DFT results

compound  symmetry  case  method  result  lab value
hexagonal close-packed Re  -  at 5 GPa  DFT-PBEsol  lattice constant a 2.740 Å; lattice parameter c 4.424 Å; calculated density 21.51 g/cc; mean nearest-neighbour distance 2.719 Å; shortest center-to-vertex distance in the Re coordination polyhedron 2.719 Å; distance from rhenium to the furthest atom in its first coordination sphere 2.740 Å  Re (hcp (A3), P63/mmc) at ambient pressure: a = 2.76, c = 4.45 Å (298 K); Re (hex, P63/mmc) at ambient pressure: density = 21 g/cm³
Mg2Si  Fm-3m, cubic  -  PW91  computed min. direct gap 1.862 eV  smallest direct gap = 2.1 eV (fluorite, Γ15 to Γ1 transition, from optical spectra)